Simulation summary

r2SCAN+rVV10 run on C20H20F6PS12 (space group P1) finished: carbon 2p density of states at the Fermi energy per eV per carbon atom = 0.10, hydrogen 1s density of states at the Fermi energy per eV per hydrogen atom = 0.001, phosphorus 3p density of states at the Fermi energy per eV per phosphorus atom = 0.00, sulfur 3p density of states at the Fermi energy per eV per sulfur atom = 0.31, fluorine 2p density of states at the Fermi energy per eV per fluorine atom = 0.00
r2SCAN meta-GGA run on ErCo4B4 (space group P42/nmc) finished: resistivity–mean free path product along the worst axis = 54.3 ×10⁻¹⁶ Ω m²
r2SCAN+rVV10 run on Rb2CeThS4 (space group P2/m) finished: N(EF) with SOC = 0.63 per eV per atom
r2SCAN meta-GGA run on YbAgAuSi2 (space group I-4m2) finished: N(EF) with SOC = 0.72 per eV per atom
HSE06 hybrid DFT run on BaZnMnF7 (space group P21/c) finished: max abs(m) in Mn atomic spheres = 3.25 μB
r2SCAN+rVV10 run on calcium bismuthide (space group P-3m1) finished: electron density-of-states effective mass = 1.1 mₑ, Nc at 300 K = 3e+19 cm^-3, energy separation to the next conduction band = 0.60 eV, hole eff. mass = 0.32 mₑ, density of states effective mass of holes = 0.60 mₑ, 300 K effective density of valence-band states NV = 1.2e+19 cm^-3
r2SCAN meta-GGA run on FeNi2Cu (space group P4/mmm) finished: average QTAIM charge of Fe = 0.37 e, average QTAIM charge of Ni = -0.19 e, average QTAIM charge of Cu = 0.01 e
r2SCAN meta-GGA run on LaY2Ru2 (space group P4/mbm) finished: calculated VBM–CBM gap = 0.00 eV